| Formula | Space group | System | Theory | Density of states within about 0.4 eV of the Fermi energy [states/eV per atom] |
|---|---|---|---|---|
| tetragonal Cu3AsSe4 | #121 | P_Cu center (site 2 of 2), substituted fraction x = 1/12 | AM05 | 0.400 |
| tetragonal Bi2Sc2La2P | #139 | V_La^× center, cell size N_atoms = 35 | optPBE-vdW | 0.853 |